Calculated properties

Heusler YAu₂In in #225, (110) face, slab thickness = 7.3 Å; LDA (remark: doubtful: it includes the strain energy of another functional's geometry); surface energy: 1.2 J/m2
CuSnSbSe3 in P21/m, (010) surface, 6.0 Å film; r2SCAN (remark: doubtful: it includes the strain energy of another functional's geometry); surface energy: 0.3 J/m2
hexagonal ScTi₃In₃ in #176, (0001) face, slab thickness = 11.7 Å; PBEsol; surface energy: 1.3 J/m2
AlB2-type hafnium diboride in #191, (10-11) face, slab thickness = 10.6 Å; PET-OMat-S (machine-learned potential); surface energy: 2.7 J/m2
tetragonal Zr₂Pt₂GaBi in #122, (110) face, slab thickness = 8.9 Å; PBEsol; surface energy: 1.7 J/m2
monoclinic Co₂Ag₂Cu in #12, (001) face, slab thickness = 16.6 Å; HSE12s (remark: doubtful: it includes the strain energy of another functional's geometry); surface energy: 1.0 J/m2
trigonal Mg₂Pd₃Sb in #164, (11-20) face, slab thickness = 6.8 Å; r2SCAN+D3(BJ); surface energy: 1.3 J/m2
tetragonal RbMgSb in #129, (100) face, slab thickness = 12.1 Å; WC (remark: doubtful: it includes the strain energy of another functional's geometry); surface energy: 0.5 J/m2
hexagonal TaSnSe₂ in #187, (11-20) face, slab thickness = 6.8 Å; HSE06 (remark: doubtful: it includes the strain energy of another functional's geometry); surface energy: 0.9 J/m2
BeAg2I4 in I-42m, (101) surface, 16.7 Å film; HSE06; surface energy: 0.1 J/m2
V5Mo3 in P4/mmm, (110) surface, 6.4 Å film; HISS (remark: doubtful: it includes the strain energy of another functional's geometry); surface energy: 3.1 J/m2
tetragonal WCo₃ in #139, (100) face, slab thickness = 3.6 Å; r2SCAN (remark: doubtful); surface energy: 2.9 J/m2
MgPt3 in Pm-3m, (111) surface, 9.0 Å film; r2SCAN; surface energy: 1.6 J/m2
trigonal palladium metaarsenate (PdAs₂O₆) in #162, (11-20) face, slab thickness = 9.8 Å; MACE-MPA-0 (machine-learned potential) (remark: doubtful: the cells may differ in a second way, such as a distortion that only some of them made, so their differences needn't come from the stated change); surface energy: 0.8 J/m2
tetragonal Ta₅W in #123, (110) face, slab thickness = 4.6 Å; PBEsol; surface energy: 2.8 J/m2
Zr2TiN in Immm, (100) surface, 8.2 Å film; LDA (remark: doubtful: it includes the strain energy of another functional's geometry); surface energy: 2.5 J/m2